First-principles data

When interstitial Si in α-quartz SiO2 [P3221] (net spin 0 μB at charge +2 and 1 μB at charge +1, in a metastable form at charge +1) is calculated with r2SCAN + one-dimensional multiphonon theory with HSE06 coupling (remark: one vibration describes it poorly; from an extrapolated curve; other routes probably dominate; depends on where the coupling is taken; such values missed their lab check badly, and real capture can be far faster), the electron capture cross section by direct multiphonon emission at room temperature for the defect in charge state +2 is 3.8e-15 cm². We ran HISS + one-dimensional multiphonon theory with HSE06 coupling on a ruthenium interstitial in GaN (gallium mononitride) (net spin 0 μB at charge +2 and 1 μB at charge +1) (remark: one charge is never the lowest (negative U); from an extrapolated curve; other routes probably dominate; such values missed their lab check badly, and real capture can be far faster) and found that its electron capture cross section by direct multiphonon emission at room temperature for the defect in charge state +2 is 2.3e-14 cm².